DFT results

PET-OMat-S (machine-learned potential) gives Mn₂CoPdNi₁₂ [No. 139] an elastic stiffness constant C44 of 122.7 GPa.